Simulation summary

| Crystal | Symmetry | System | Functional | Average DOS within approximately ±0.4 eV of the Fermi level [states/eV per atom] |
|---|---|---|---|---|
| Al1 Ir1 Mo5 Ru1 | Pmm2 | neutral vacancy on the Mo sublattice (site 1 of 3), 32-atom cell | DFT-PBEsol | 0.759 |
| Ag7 Rh1 | Fm-3m | Ag-site Zn (next to 12 Ag), 3.57% Zn | DFT-PBEsol | 0.435 |
| D022 TaAl3 | - | Ta-site Au, 1 in 9 | r2SCAN+SOC | 0.208 |
| C2 Te1 Y4 | P2_1/m | - | DFT (LDA) | 0.519 |